formula; case; functional; remark; result
NH3 adsorbed on fluorinated monoclinic HfO2(001), with 7.6 bridging F per nm²; coverage 0.95 per nm², intact; RPA@PBEsol//r2SCAN+rVV10; "not checked against measurements; one of several forms of this termination; the surface is metastable, as it has a lower form"; adsorption energy (negative if bound) -1.49 eV
thiophene adsorbed on bare RuAl(110); coverage 1.00 per nm², intact; rev-vdW-DF2; "the same calculation in r2SCAN+rVV10 missed its lab check; at best metastable, as a reacted form is lower in r2SCAN+rVV10"; adsorption energy (negative if bound) -1.94 eV
CoCp(CO)2 adsorbed on α-cristobalite SiO2(101) with 4.9 single silanols per nm²; coverage 0.61 per nm², intact; ωB97M-V//r2SCAN+rVV10; the same calculation in r2SCAN+rVV10 missed its lab check; adsorption energy (negative if bound) -0.75 eV
Me2O adsorbed on bare Cu(111); coverage 1.14 per nm², intact; rev-vdW-DF2; the same calculation in r2SCAN+rVV10 missed its lab check; adsorption energy (negative if bound) -0.44 eV
SiHBr3/C54-TiSi2(111) (Si-terminated); -; rev-vdW-DF2; "this method missed its lab check; some starts fell apart, so it may be short-lived"; "adsorption energy (negative if bound) -0.46 eV; formation energy (against HBr(g), SiH4(g) and H2(g)) -2.75 eV"
AlH2(hfac)/Ru(0001); hfac: hexafluoroacetylacetonate; r2SCAN+rVV10//rev-vdW-DF2; "the same calculation in rev-vdW-DF2 missed its lab check; some starts fell apart, so it may be short-lived"; "adsorption energy (negative if bound) -4.55 eV; formation energy (against Al(s), H2O(g), CH4(g), HF(g) and H2(g)) 5.04 eV"
trisilylamine adsorbed on bare Co(0001); coverage 1.19 per nm², intact; r2SCAN+rVV10; "this method missed its lab check; at best metastable, as a reacted form is lower in r2SCAN+rVV10"; adsorption energy (negative if bound) -4.27 eV
adsorbed MoF6 on Mo(110) with preadsorbed C2H5 at 3.6 per nm²; 1.12 nm² cell; RPBE//rev-vdW-DF2; "the same calculation in rev-vdW-DF2 missed its lab check on clean surfaces; the layer rearranges into a higher form than its reference, and a lower one may exist"; adsorption energy (negative if bound) -1.04 eV
HO2 adsorbed on hydroxylated α-Al2O3(0001), with 15.3 bridging OH per nm²; coverage 0.73 per nm², intact; rev-vdW-DF2//r2SCAN+rVV10; not checked against measurements; adsorption energy (negative if bound) -0.97 eV
BF3 adsorbed on TiN(111), with a full layer of O in the places of the next N, and H on one O in three; coverage 1.08 per nm², intact; rev-vdW-DF2; "not checked against measurements; an idealized termination"; adsorption energy (negative if bound) -1.28 eV
CH3NC(CH3)NCH2 adsorbed on the Co/Si termination of CoSi(100); -; optB88-vdW//rev-vdW-DF2; the same calculation in rev-vdW-DF2 missed its lab check; "adsorption energy (negative if bound) -3.13 eV; formation energy (against CH4(g), NH3(g) and H2(g)) 2.90 eV"
EtSH adsorbed on Si0.5Ge0.5(100)-(2×1), with one H on each dimer atom; coverage 0.82 per nm², intact; ωB97M-V//r2SCAN+rVV10; "not checked against measurements; one random arrangement of the alloy"; adsorption energy (negative if bound) -0.35 eV
BF3 adsorbed on Si(100)-(2×1) with one OH and one H per dimer, all OH on the same side of the row; coverage 0.85 per nm², intact; rev-vdW-DF2//r2SCAN+rVV10; not checked against measurements; adsorption energy (negative if bound) -0.83 eV
atomic Cl adsorbed on Al-terminated θ-CuAl2(001) precovered with 9.6 Cl per nm²; 1.46 nm² cell; rev-vdW-DF2; "this method missed its lab check on clean surfaces; the surface itself rearranges; an adsorbed state may be short-lived; the layer has a lower arrangement that the search missed; may include a further rebuilding of the surface"; "adsorption energy (negative if bound) -3.37 eV; change in adsorption energy from the clean surface (positive if weaker) 0.53 eV"
NH3 adsorbed on the clean ZrN(100) surface; coverage 0.73 per nm², intact; r2SCAN+rVV10; "this method missed its lab check; the program warned about an electronic state"; adsorption energy (negative if bound) -1.02 eV
H2S adsorbate on β-phase Si3N4(0001) with 6.0 F and 6.0 NH per nm²; coverage 0.67 per nm², intact; ωB97M-V//r2SCAN+rVV10; not checked against measurements; adsorption energy (negative if bound) -0.31 eV
AlF2I adsorbed on the Al/Ni termination of NiAl(110); -; rev-vdW-DF2; "this method missed its lab check; a bond is so stretched that an adsorbate may be little more than its pieces"; "adsorption energy (negative if bound) -2.08 eV; formation energy (against Al(s), HF(g), HI(g) and H2(g)) -5.46 eV"
TiCl4 adsorbed on GaAs(100)-(2×2), ending in As dimers with one H each; coverage 0.78 per nm², intact; HSE06-D3//r2SCAN+rVV10; not checked against measurements; adsorption energy (negative if bound) -1.08 eV
MoOCl3 on Si-terminated Mo5Si3(110); -; rev-vdW-DF2; "this method missed its lab check; a bond is so stretched that an adsorbate may be little more than its pieces"; "adsorption energy (negative if bound) -3.43 eV; formation energy (against Mo(s), HCl(g), H2O(g) and H2(g)) -3.85 eV"
HexSH adsorbed on hydroxylated monoclinic ZrO2(-111), with 4.5 bridging OH per nm²; coverage 0.75 per nm², intact; HSE06-D3//r2SCAN+rVV10; "not checked against measurements; at best metastable, as a reacted form is lower in r2SCAN+rVV10"; adsorption energy (negative if bound) -1.42 eV
Ni(CH2CHCH2)2 adsorbed on Ni/Si-terminated NiSi(111); -; r2SCAN+rVV10//rev-vdW-DF2; the same calculation in rev-vdW-DF2 missed its lab check; "adsorption energy (negative if bound) -3.56 eV; formation energy (against Ni(s), CH4(g) and H2(g)) 4.51 eV"
Co(CO)3(NO) on an isolated monolayer of MoS2; coverage 0.72 per nm², intact; r2SCAN+rVV10; not checked against measurements; adsorption energy (negative if bound) -0.40 eV
Al(C2H5)Br2 on Al-terminated Al3Ti(110); -; r2SCAN+rVV10//rev-vdW-DF2; "the same calculation in rev-vdW-DF2 missed its lab check; some starts fell apart, so it may be short-lived"; "adsorption energy (negative if bound) -2.01 eV; formation energy (against Al(s), HBr(g), CH4(g) and H2(g)) -2.68 eV"
SiCl4 on an unpassivated rutile TiO2(110) surface; coverage 0.87 per nm², intact; rev-vdW-DF2//r2SCAN+rVV10; "not checked against measurements; depends on the slab's thickness; at best metastable, as a reacted form is lower in r2SCAN+rVV10"; adsorption energy (negative if bound) -0.58 eV